La_Mo in A15 Mo3Sn (16.7% La substitution) was studied in HSEsol, where its density of states within about 0.4 eV of the Fermi energy equals 0.530 states/eV per atom.

V6Al2C (Immm) was studied in DFT (PBEsol), where its density of states within about 0.4 eV of the Fermi energy equals 0.774 states/eV per atom.

the HfCoSi(001) surface (No. 62) (d_slab = 14.0 Å) was studied in DFT (LDA) (remark: doubtful: it includes the strain energy of another functional's geometry), where its specific surface energy equals 3.01 J/m^2.

Within DFT (r2SCAN), LaScNiP2 (No. 186) is found to have a formation energy per atom of -1.50 eV atom⁻¹.

the MnP-type PdGe(110) surface (No. 62) (d_slab = 7.6 Å) was studied in r²SCAN+SOC, where its computed energy band gap equals 0.00 eV.

HfTaTe2Se2 (No. 10) was studied in r²SCAN+D3(BJ), where its V/N equals 26.1 A^3/atom.

The (101) surface of WPt3Cu2 (P4/mmm) (10.7 Å film) was studied in DFT (LDA), where its computed energy band gap equals 0.00 eV.

Within DFT (r2SCAN), Zr2TiPd4Sb4 (No. 121) is found to have a direction-averaged hole mass mh (harmonic mean) of 0.571 m_e and a ΔE_mix vs. I-42m Zr3Pd4Sb4 and I-42m Ti3Pd4Sb4 of 6.169 meV per atom.

IrRhNi2Al4 (No. 123) was studied in PET-OMat-S (machine-learned potential), where its bulk modulus B0 equals 181 GPa.

ordered Cd0.75Hg0.25S (No. 38) was studied in DFT (r2SCAN), where its formation energy per atom equals -0.64 eV atom⁻¹.

Neutral V_Ni (next to 8 Co, 2 Ni and 2 Ru) in RuCo4Ni3 (No. 47) (32-atom supercell) was studied in DFT (r2SCAN), where its density of states within about 0.4 eV of the Fermi energy equals 0.869 states/eV per atom, its near-EF spin polarization equals -54.23 %, its M_tot per cell equals 45.08 μB and its maximum atom-resolved spin moment equals 2.086 μB.

Within GAM, neutral V_S (next to 1 Cd and 3 Zn) in Cd2Zn3S3Se2 (No. 8) (30-atom simulation cell, with respect to the elemental phases) (remark: doubtful: it includes the strain energy of another functional's geometry) is found to have a formation energy E_f of 2.61 eV.

the Au2ZnAl2(010) surface (No. 59) (d_slab = 8.7 Å) was studied in r²SCAN+D3(BJ), where its work function φ equals 4.53 eV.

the W5Ag3(100) surface (No. 71) (d_slab = 8.3 Å) was studied in TM, where its density of states within about 0.2 eV of the Fermi energy equals 0.831 states/eV per atom.

Within SevenNet-l3i5 (machine-learned potential), CoAl3 (No. 164) is found to have a formation energy per atom of -0.19 eV atom⁻¹. As measured, CoAl3 (phase not stated) has a formation enthalpy of -36.4 kcal/mol (298 K).

Within PET-OMat-S (machine-learned potential), neutral V_N (4-fold site) in RbCaH6N3 (No. 15) (44-atom simulation cell, with respect to the elemental phases) (remark: doubtful: it relaxed to a cell whose proportions differ from the given one's by over 8%) is found to have a formation energy E_f of 1.57 eV.